First-principles data

Formula	Space group	System	Method	Remark	Result
rhombohedral NbV<sub>2</sub>MoO<sub>6</sub>	R3	-	PBEsol	doubtful	lattice constant a 4.837 Å; lattice constant c 15.24 Å; volumetric mass density 6.239 g/cm3; mean distance to the closest neighbouring atom 2.005 Å
orthorhombic CoPbH<sub>3</sub>	Cmcm	at 4 GPa	rev-vdW-DF2	-	theoretical bandgap energy 0.00 eV
CuPt-ordered In<sub>2</sub>PAs	R3m	-	PBEsol	-	ΔE relative to P3m1 -6.41 meV per atom
tetragonal FePtNi<sub>6</sub>	P4/mmm	-3% biaxial strain in the (001) plane	PBEsol	-	V/N 10.8 Å³/atom
tetragonal HfZrO<sub>4</sub>	P-4m2	-	PBE	-	frequency of the lowest Γ-point optical mode (negative values denote imaginary frequencies) 54.33 cm-1; orientationally averaged electronic relative permittivity ε<sub>r</sub>,∞ 5.256; n<sub>avg</sub> (long-wavelength limit, mean over directions) 2.293; birefringence (n<sub>e</sub> − n<sub>o</sub>) -0.139
orthorhombic HfTiO<sub>4</sub>	Pmmn	at 8 GPa	PBEsol	-	maximum first-shell bond length around oxygen 2.003 Å; relative change in volume ΔV/V<sub>0</sub> -3.809 %
trigonal Y<sub>3</sub>Sc<sub>2</sub>AlN<sub>6</sub>	P3m1	-	PBEsol	doubtful: the gap is so narrow that the bands may be crossed or inverted	theoretical minimum vertical band gap 0.909 eV
cubic LaAlO<sub>3</sub>	Pm-3m	+1.12% shear strain between [001] and [110]	WC	without LO-TO splitting	highest optical phonon frequency at Γ 694 cm-1
trigonal LiAgSn<sub>2</sub>	P-3m1	on the lattice of LiCuSn2	LAK	-	near-Fermi-level density of states (DOS, window half-width ≈ 0.2 eV) 0.369 states/eV per atom; ⟨v<sub>F</sub>⟩ 10.70 10⁵ m/s
TaTiMoP3	P3m1	-	PBEsol	-	V/N 14.8 Å³/atom
monoclinic SnSiO<sub>4</sub>	P2	+2.4% biaxial strain in the (010) plane	rigid-ion Morse (force field)	-	V/N 15.3 Å³/atom
tetragonal BaIn<sub>4</sub>Si<sub>3</sub>	P4/mmm	+2.4% uniaxial strain along [100], other dimensions held	PBE	-	mean distance to the closest neighbouring atom 2.889 Å; minimum distance from Ba to its nearest neighbors 3.612 Å; maximum first-shell bond length around barium 3.833 Å